DFT results

At the GGA-PBEsol level, Y3MnAl3Si2 [P-62m] shows a volume of 18.7 Å³ per atom.

At the GGA-PBEsol level, Hg4Zn5CdS6Te4 [Cm] shows a volume of 25.5 Å³ per atom.

According to r²SCAN, Cu4Sn [P4/nbm] has a volume of 14.7 Å³ per atom.

According to GGA-PBEsol, AlNi6Cu [P4/mmm] has a volume of 10.7 Å³ per atom.